DFT results

## Pb4SnS4Se (R-3m), +2% biaxial strain parallel to (0001)
r²SCAN results
strain normal to the (0001) plane: -2.078 %